Computed values

- gas-phase reaction ScCl2(OiPr) → ScCl2 + OiPr: CCSD(T)//PBE0-D3(BJ) (remark: not checked against measurements) bond-breaking enthalpy at 298 K 514.1 kJ/mol
- amorphous indium-gallium oxide (3:1 In:Ga), O atom (neighbours In at 2.02 Å (which has 4 O), In at 2.06 Å (6 O), In at 2.22 Å (6 O); 3.05 Å from the defect) at an O vacancy holding one H (charge +1; as H on metal; the missing O was bonded to 3 In and 1 Ga; nearest metals Ga at 1.8 Å, In at 2.3 Å, In at 2.4 Å, In at 2.8 Å and In at 3.7 Å): HSE06 on r²SCAN geometries (remark: such values missed their lab check; a learned potential made the glass) C_Q (e²qQ/h) of ¹⁷O 5.84 MHz, electric field gradient asymmetry parameter 0.22
- Si (#227), nitrogen replacing silicon at the intrinsic stacking fault on the (111) plane, charge state +1: HSE06 on r²SCAN geometries (VASP) (remark: not checked against measurements) segregation energy at the site closest to the fault plane (negative = bound) 0.018 eV, ΔE_seg (most favorable site near the fault, negative = segregation favored) 0.001 eV
- F/Rh(111), weakest-bound F at 10.6 atoms/nm² (6/cell), most stable site, others still adsorbed: rev-vdW-DF2 lowest of the three F normal-mode frequencies in a rigid host 99 cm⁻¹, vibrational wavenumber of F in the frozen host (intermediate mode of three) 106 cm⁻¹, highest of three vibrational eigenfrequencies with only the F atom free to move 521 cm⁻¹
- InGaZnO4 in the amorphous state, In atom (bonded to 6 O; 3.85 Å from the defect) at an O vacancy (charge 0; the missing O was bonded to 2 Ga and 1 Zn; nearest metals Ga at 1.6 Å, Ga at 1.6 Å, Zn at 2.0 Å, Zn at 3.8 Å and In at 3.8 Å): LAK on r²SCAN geometries (remark: such values missed their lab check, which had only other elements; a learned potential made the glass) C_Q (e²qQ/h) of ¹¹⁵In -230 MHz
- zircon-type ZrSiO4, point defect La_Zr, ground-state structure at each charge state q: DFT-HSE06 (remark: the supercell may bias an open shell's anisotropy; not checked against measurements) lowest principal value of the force dipole tensor at defect charge q = 0 (positive when it dilates the crystal) 22.5 eV, P2 (q = 0), elastic dipole tensor eigenvalue with P1 ≤ P2 ≤ P3 (positive for expansion) 26.0 eV, elastic dipole tensor, max. principal value (q = 0, > 0 for expansion) 30.6 eV
- heavily Nb-doped In2O3 (Ia-3) with 3.12% substitution on the In sublattice (9.5×10²⁰ cm⁻³), dopants: neutral and periodic, site neighbors: 6 O, lattice: undoped r2SCAN, site symmetry: 2, SOC: off: LAK on r²SCAN geometries (remark: the same calculation in HSE06 missed its lab check; another form is close in energy, and other methods may prefer it) ΔEBM (pristine host, rigid-band model, equal electron density) 1.680 eV, rigid-band electron optical effective mass of the undoped host at equal carrier density 0.463 m_e, unscreened plasmon energy of the undoped host at matched electron density in the rigid-band approximation (RBA) 2.39 eV
- Ru(0001) precovered with one monolayer of H in threefold fcc hollows, reaction HfCp(NMe2)3 → C11H22HfN3* + H* (by C-H scission; HfCp(NMe2)3 = (cyclopentadienyl)tris(dimethylamido)hafnium), 1.01 nm² supercell: r²SCAN+rVV10 Bader charge on the reacting C atom in the transition state 0.63 e, Bader charge on the reacting H atom in the transition state -0.15 e
- rutile TiO2, (101) film clamped to the lattice of RuO2, space group P21/c: DD-PBE0 on r²SCAN+rVV10 geometries (remark: not checked against measurements) calculated VBM–CBM gap 3.02 eV
- hydroxylated monoclinic HfO2(-111), with 2.3 terminal OH, 2.3 bridging OH and 2.3 H2O per nm², band of the free O-H stretch of hydrogen-bonded OH2 bonded to Hf (3 modes per cell), 1.3 nm² cell: rev-vdW-DF2 d_avg of the bonds involved in the stretching mode 0.979 Å
- α-cristobalite SiO2(101) with 4.9 Si-H per nm², etch step (*O)3SiH + HF(g) + HF(g) → (*O)2SiHF + *OH + HF(g) (HF breaking the Si-O back bond, with a second HF as the proton's relay), 1.63 nm² surface cell: transition-state theory on r²SCAN+rVV10 (remark: this method missed its lab check on barriers) common logarithm of the rate coefficient in s⁻¹ for crossing the barrier from the adsorbed state at 25 °C -1.8, common logarithm of the rate coefficient in s⁻¹ for crossing the barrier from the adsorbed state at 250 °C 3.7, common logarithm of the rate coefficient in s⁻¹ for crossing the barrier from the adsorbed state at 600 °C 6.5
- β-Si3N4(0001) with NH2 and NH coverages of 6.0 and 6.0 nm⁻², loss peak (mostly the N-H stretch of weakly hydrogen-bonded NH bonded to two Si) in the infrared difference spectrum (after less before, reacting groups only, field normal to the surface, 20 cm-1 line width) of the step Mo(CO)6 → Mo(CO)5* + CO, cell area 1.5 nm²: r²SCAN+rVV10 (remark: such values missed their lab check in r2SCAN+rVV10; the product may have lower forms) harmonic frequency 3394 cm⁻¹
- aqueous GeH2(OH)-SiH3 + HF2⁻ reaction (Ge–Si cleavage, SiGe cluster model), 3 additional explicit water molecules, 1 M etchant, direct pathway without adduct formation: DLPNO-CCSD(T)/CBS//B3LYP-D4 plus ωB97M-V/SMD solvation (remark: this method missed its lab check; ωB97M-V's barriers for Ge and SiGe are far above those from measured etch rates) Gibbs free energy of activation ΔG‡ at 25 °C for the greatest climb from the reactants or any previously reached minimum 160.2 kJ/mol, log10(k_Eyring/s⁻¹) per bond at 25 °C with 1 mol/L etchant -15.3
- Sr-for-Al substitution at the (10-10) 180° domain wall of wurtzite-structure AlN, IDB* zigzag wall, q = -1, 93 Å² of wall per defect: PBEsol on r²SCAN+rVV10 geometries (remark: not checked against measurements; uncorrected for its images' field, which can attract the wall) unsigned energy difference of the defect between the two domains 0.000 eV
- 4H-SiC, point defect V_C, 4H polytype, +2 charge state, C site with 4 Si neighbors at 1.89 Å: DFT-r2SCAN (remark: the vacancy's electrons may be shared out unevenly) 3-atom average of the Si net atomic charge (Bader) at 2.0 Å from the defect center 2.22 e, atoms-in-molecules (AIM) charge of one silicon atom 2.1 Å from the defect's center 2.36 e, 12-atom average of the C net atomic charge (Bader) at 3.1 Å from the defect center -2.70 e
- gaseous BCl2⁻, singlet, anion of: boron dichloride: ωB97X-D3(BJ) harmonic wavenumber of normal mode 1 of 3 in order of increasing frequency 259 cm⁻¹, harmonic wavenumber of normal mode 2 of 3 in order of increasing frequency 518 cm⁻¹, harmonic wavenumber of normal mode 3 of 3 in order of increasing frequency 544 cm⁻¹
- bare (0001)-oriented cobalt surface, ordered monolayer of the sulfonic acid C12H26O3S (R-SO3H → RSO3* + ½ H2, R = dodecyl), packing density 3.17 molecules/nm², 1 per supercell: rev-vdW-DF2 (remark: not checked against measurements) SAM formation energy per molecule vs the unfunctionalized surface and gas-phase precursor (negative if exothermic) -2.15 eV, ΔE_rxn per unit area (vs uncoated surface + gas, negative if exothermic) -6.8 eV/nm², substrate workfunction (WF) before SAM deposition 5.23 eV
- fcc Ir Σ11(332)[1-10] STGB: DFT-PBEsol (remark: the same calculation in r2SCAN missed its lab check) grain boundary energy 1.554 J/m^2
- adsorbed Ta(NH2)Cl4 on ε-TaN(10-11) (N termination): rev-vdW-DF2 (remark: this method missed its lab check; a bond is so stretched that an adsorbate may be little more than its pieces; some starts fell apart, so it may be short-lived) formation energy taking Ta(s), HCl(g), NH3(g) and H2(g) as the reference states -8.32 eV
- CHCN* dissociation into CH* and CN* on Cu(111): optB88-vdW//rev-vdW-DF2 (remark: the same calculation in rev-vdW-DF2 missed its lab check) Ea from the adsorbed reactant 1.49 eV
- a-In–Ga–Zn–O with cation ratio In:Ga:Zn = 2:1:2, O atom (bonded to 1 In and 3 Zn; 3.50 Å from the defect) at an O vacancy holding two H (charge 0; as two H on metals; the missing O was bonded to 1 In, 1 Ga and 2 Zn; nearest metals Zn at 2.0 Å, Zn at 2.0 Å, Ga at 2.5 Å, In at 2.8 Å and Zn at 3.1 Å): DFT-r2SCAN (remark: such values missed their lab check; a learned potential made the glass; includes a lasting rearrangement of the glass) C_Q (e²qQ/h) of ¹⁷O 1.63 MHz, electric field gradient asymmetry parameter 0.85
- wurtzite GaN with Lu on 8.33% of the cation sites, (0001) film at +2% biaxial strain, one quasi-random Ga44Lu4N48 cell, uniform polarization reversal through the layered hexagonal structure: r²SCAN+rVV10 transition-state volume per cation 22.70 Å³, c/a at the transition state 1.478, calculated VBM–CBM gap (at the transition state) 1.96 eV
- NH3 binding to [Ga(NH3)3(H2O)3]³⁺ in water (giving [Ga(NH3)4(H2O)2]³⁺ + H2O): ωB97M-V/C-PCM//B3LYP-D4 with no outer waters (remark: the same calculation in ωB97M-V/SMD missed its lab check) common logarithm of the equilibrium binding constant at 25 °C 7.9
- solid Rh2(C14H18)(CO)4 (C14H18 has SMILES CC1=C(C)C2=C(C)C(C)=C(C)C2=C1C), P21/c molecular crystal with 4 formula units in the primitive unit cell: r²SCAN+rVV10//rev-vdW-DF2 (remark: the same calculation in rev-vdW-DF2 missed its lab check on differences between like compounds) electronic sublimation energy (no vibrational corrections) 133.4 kJ/mol, ΔH_sub(298 K) estimated as ΔE_static − 2RT 128.5 kJ/mol
- reaction RuCl2(CO)3* + Si* → RuCl(CO)3* + SiCl* on Ru/Si-terminated CsCl-type RuSi(110): r²SCAN+rVV10//rev-vdW-DF2 (remark: the same calculation in rev-vdW-DF2 missed its lab check) activation energy relative to the separately adsorbed reactants 0.46 eV
- gas-phase reaction [Ca(NEt2)2]2 → 2 Ca(NEt2)2: PBE0-D3(BJ) (remark: not checked against measurements) heat of dissociation at 298 K 227.9 kJ/mol, reaction entropy change at 298 K, 1 bar 234 J/(mol K)
- NiCl2 (10-14) with one NiCl2 unit added, reaction Ni* + 2 Cl* + 2 PMe3(g) → NiCl2(PMe3)2(g) at the added Ni atom (originally bonded to 4 Cl), 1.44 nm² surface cell: RPBE//r²SCAN+rVV10 (remark: not checked against measurements; another spin state is close in energy; its electronic state is in doubt) overall reaction energy per removed atom -2.20 eV
- B3 AlSb, point defect Te_Sb, 1×10²⁰ cm⁻³ of defects in the +1 charge state, neglecting phonon-carrier scattering: PBEsol (partly with r²SCAN force constants) + T-matrix and Boltzmann transport (remark: the same calculation in r2SCAN missed its lab check on dopants that give free carriers; the defect's scattering is probably a little low) average inverse relaxation time for phonon-defect scattering at 0.5 THz 0.0024 ns⁻¹, average inverse relaxation time for phonon-defect scattering at 1 THz 0.057 ns⁻¹, average inverse relaxation time for phonon-defect scattering at 1.5 THz 1.5 ns⁻¹, average inverse relaxation time for phonon-defect scattering at 2 THz 6.7 ns⁻¹, average inverse relaxation time for phonon-defect scattering at 3 THz 3.1 ns⁻¹
- gaseous AlH(OiPr), name: hydrido(isopropoxo)aluminium: binary-encounter-Bethe (BEB) theory on Hartree-Fock orbitals with an ωB97M-V threshold (remark: not checked against measurements) electron-impact total ionization cross section (TICS) at 8 eV 0.104 Å², electron-impact total ionization cross section (TICS) at 10 eV 0.528 Å², electron-impact total ionization cross section (TICS) at 12 eV 0.903 Å², electron-impact total ionization cross section (TICS) at 15 eV 2.09 Å², electron-impact total ionization cross section (TICS) at 20 eV 4.92 Å², electron-impact total ionization cross section (TICS) at 30 eV 8.98 Å²
- Pt_3/β-Mo2N(001) (bare surface), putative global minimum, unreacted with the surface: RPBE (remark: the same calculation in r2SCAN+rVV10 missed its lab check; rests on an intact structure that is metastable against reacting with the surface; the flat form isn't level) binding energy per atom relative to isolated adatoms (positive = bound) -0.29 eV, single-atom removal energy, referenced to an isolated adatom on the surface 0.68 eV, per-atom energy with the bulk metal as zero -0.01 eV, average binding energy per atom of the supported cluster, free-atom reference (positive = bound) 4.84 eV
- Mo (110), bare, trimethylgallium adsorbed, 1.12 nm² supercell: rev-vdW-DF2//r²SCAN+rVV10 (remark: this method missed its lab check on desorption; a lower, reacted state exists) energy of molecular adsorption, with negative values meaning bound -1.65 eV
- gas-phase electron-impact dissociative ionization WF4Cl + e⁻ → Cl⁺ + WF4 + 2e⁻: ωB97M-V//ωB97X-D3(BJ) (remark: not checked against measurements) minimum energy thermochemically required for the reaction at 0 K 16.15 eV